* Cd2ZnSe3 (space group P3m1), -1.5% biaxial strain in the (11-20) plane: GGA-PBEsol strain normal to the (11-20) plane 1.711 %
* hexagonal TiMo3N4 (space group P-6m2), +3% biaxial strain in the (11-20) plane: r²SCAN strain normal to the (11-20) plane -1.608 %
* hcp Re (space group P63/mmc), +3% biaxial strain in the (11-20) plane: GGA-PBE strain normal to the (11-20) plane -2.120 %
* trigonal InScO3 (space group P3m1), +1.2% biaxial strain in the (11-20) plane: r²SCAN strain normal to the (11-20) plane -1.107 %
* rhombohedral ScCdInO4 (space group R3m), -1% biaxial strain in the (11-20) plane: GGA-PBEsol strain normal to the (11-20) plane 1.278 %
* trigonal Al2Cu (space group P-3m1), +4.5% biaxial strain in the (11-20) plane: GGA-PBEsol strain normal to the (11-20) plane -3.696 %
* ScInAl2N4 (space group P3m1), -0.75% biaxial strain in the (11-20) plane: GGA-PBE strain normal to the (11-20) plane 0.631 %
* VMo2N3 (space group P-6m2), +1.6% biaxial strain in the (11-20) plane: GGA-PBEsol strain normal to the (11-20) plane -1.093 %
* hexagonal Cu2ScAlO4 (space group P-6m2), +3% biaxial strain in the (11-20) plane: GGA-PBEsol strain normal to the (11-20) plane -2.117 %
* trigonal ordered Mg0.5Zn0.5Te (space group P3m1), +4.5% biaxial strain in the (11-20) plane: GGA-PBEsol strain normal to the (11-20) plane -3.271 %
* trigonal SnSi2Ge3 (space group P3m1), -1.6% biaxial strain in the (11-20) plane: GGA-PBE strain normal to the (11-20) plane 1.024 %
* trigonal Ba3SrTa2O9 (space group P-3m1), +0.8% biaxial strain in the (11-20) plane: GGA-PBEsol strain normal to the (11-20) plane -0.549 %
* trigonal ordered Sc0.5Ga0.5N (space group P3m1), +3% biaxial strain in the (11-20) plane: GGA-PBE strain normal to the (11-20) plane -2.216 %
* trigonal Ge3Si2C (space group P3m1), +1% biaxial strain in the (11-20) plane: GGA-PBEsol strain normal to the (11-20) plane -0.596 %
* CaMg2PBi (space group P3m1), +1.2% biaxial strain in the (11-20) plane: GGA-PBEsol strain normal to the (11-20) plane -0.823 %
* trigonal ordered Ge0.75Si0.25 (space group P-3m1), +2% biaxial strain in the (11-20) plane: DFT-LDA strain normal to the (11-20) plane -0.869 %